DFT results

formula  symmetry  case  theory  remark  result
La₅CoSn  P4/mmm, No. 123  v(Sn)[0] center, 28 atoms per supercell  r²SCAN  -  density of states within about 0.4 eV of the Fermi energy 1.172 states/eV per atom
D03-ordered triiron aluminide  -  Ni(Al) center, 1/8 substitution  LDA  -  density of states within about 0.4 eV of the Fermi energy 1.144 states/eV per atom; near-EF spin polarization -26.29 %; net μ_spin per cell 49.28 μ_B; largest atomic spin magnetic moment 2.356 μ_B
BaCa₃Ru₄O₁₂  Pm, No. 6  -  PBEsol  -  density of states within about 0.4 eV of the Fermi energy 0.599 states/eV per atom; near-EF spin polarization -11.82 %; mixing energy relative to CaRuO₃ and BaRuO₃ in the Pnma structure 27.52 meV per atom
CaBSi  P-6m2  C substituting for B, 12.5% C  rMS-RPBEl  -  density of states within about 0.4 eV of the Fermi energy 0.324 states/eV per atom
LaPd₂GaGe  P4/nmm, No. 129  -  r²SCAN  -  density of states within about 0.4 eV of the Fermi energy 0.635 states/eV per atom
K₃ZrNb₂O₉  P3̄m1, No. 164  -  HISS  -  density of states within about 0.4 eV of the Fermi energy 0.326 states/eV per atom
Ti₂Sn  P6₃/mmc, No. 194  -  r2SCAN+rVV10  -  density of states within about 0.4 eV of the Fermi energy 0.758 states/eV per atom
LaFeIn₅  P4/mmm, No. 123  Hg(In) center (12-fold site), 1/20 substitution  r2SCAN+rVV10  not the ground state  density of states within about 0.4 eV of the Fermi energy 0.519 states/eV per atom; near-EF spin polarization -20.71 %; net μ_spin per cell 8.281 μ_B; largest atomic spin magnetic moment 2.501 μ_B
ScZr₆N₈  Fm3̄m, No. 225  -  r2SCAN+D3(BJ)-ATM  doubtful  density of states within about 0.4 eV of the Fermi energy 0.166 states/eV per atom
Ba₅Ga₅Si  P6̄m2, No. 187  Sn(Si) center, 1/4 substitution  HSE06  doubtful  density of states within about 0.4 eV of the Fermi energy 0.262 states/eV per atom
Pd₇Ag₅  Pmm2, No. 25  v(Ag)[0] center (next to 5 Ag and 7 Pd), 36 atoms per supercell  r²SCAN  -  density of states within about 0.4 eV of the Fermi energy 0.834 states/eV per atom
Sc4Ga3Si  Pmm2  -  HSE06  -  density of states within about 0.4 eV of the Fermi energy 0.547 states/eV per atom
Ba₄AgIn  P4/mmm, No. 123  Cu(Ag) center, 1/4 substitution  HSE06  -  density of states within about 0.4 eV of the Fermi energy 0.923 states/eV per atom
Nb₅Fe₄Si₄  I4/m, No. 87  Nb(Si)[0] center, 26 atoms per supercell  mBEEF  -  density of states within about 0.4 eV of the Fermi energy 0.705 states/eV per atom
Hf₂Rh  Fd3̄m, No. 227  Hf(Rh)[0] center, 24 atoms per supercell  WC  -  density of states within about 0.4 eV of the Fermi energy 0.882 states/eV per atom
SrMg6Ag2  P4/mmm  -  PBEsol  -  density of states within about 0.4 eV of the Fermi energy 0.426 states/eV per atom
YSc₂N  R3̄m, No. 166  Y(Sc)[0] center, 36 atoms per supercell  HSE12s  -  density of states within about 0.4 eV of the Fermi energy 0.851 states/eV per atom
CaRuCoSi₂  I4̄m2, No. 119  Ni(Co) center, 1/5 substitution  r2SCAN-L  -  density of states within about 0.4 eV of the Fermi energy 0.471 states/eV per atom
RuNi₃Si₈  Fmmm, No. 69  Ga(Si) center, 1/16 substitution  r²SCAN  -  density of states within about 0.4 eV of the Fermi energy 0.234 states/eV per atom
Zr3Nb5C4N4  P1  neutral N vacancy (site 1 of 4), 32-atom cell  r2SCAN+SOC  -  density of states within about 0.4 eV of the Fermi energy 0.324 states/eV per atom
LuCuIn  P31m, No. 157  Sc(Lu) center, 1/9 substitution  PBEsol  -  density of states within about 0.4 eV of the Fermi energy 0.412 states/eV per atom
ZrSnTe4  Imma  neutral Te vacancy (next to 2 Sn and 1 Zr), 24-atom cell  LDA  -  density of states within about 0.4 eV of the Fermi energy 0.459 states/eV per atom
Pt₂Pd₇  P6̄2m, No. 189  -  MS1  -  density of states within about 0.4 eV of the Fermi energy 1.634 states/eV per atom
RuNi₃Si₄  R3, No. 146  v(Si)[0] center (next to 5 Ni, 2 Ru and 6 Si), 32 atoms per supercell  vdW-DF2  -  density of states within about 0.4 eV of the Fermi energy 0.305 states/eV per atom
Pd₇Au₂  P3̄1m, No. 162  Pd(Au)[0] center, 27 atoms per supercell  LDA  -  density of states within about 0.4 eV of the Fermi energy 1.554 states/eV per atom
YbGa2Al2  I4/mmm  neutral N interstitial, 25-atom cell  HISS  doubtful  density of states within about 0.4 eV of the Fermi energy 0.214 states/eV per atom
HfTiP  P31m  neutral P vacancy (next to 6 Hf and 3 Ti), 27-atom cell  PBEsol  -  density of states within about 0.4 eV of the Fermi energy 0.707 states/eV per atom
La₄IrSe₂S  P2/m, No. 10  S(Se)[0] center (site 2 of 2), 32 atoms per supercell  BLYP  -  density of states within about 0.4 eV of the Fermi energy 0.711 states/eV per atom
damiaoite (PtIn₂)  -  Cr(In) center, 1/16 substitution  BLYP  doubtful: a missing or small moment may come from starting with too little spin, or none  density of states within about 0.4 eV of the Fermi energy 0.561 states/eV per atom
ordered SnS₁.₅Te₀.₅  Pm, No. 6  -  r2SCAN+D3(BJ)  -  density of states within about 0.4 eV of the Fermi energy 0.149 states/eV per atom
MgCd3Te4  Pm-3m  -  r²SCAN  -  density of states within about 0.4 eV of the Fermi energy 0.388 states/eV per atom; mixing energy relative to CdTe and MgTe in the Fm3̄m structure 8.075 meV per atom
Sr₂PtPd₃Ga₄  P4̄m2, No. 115  v(Pd)[0] center (4-fold site), 30 atoms per supercell  TPSS  -  density of states within about 0.4 eV of the Fermi energy 0.492 states/eV per atom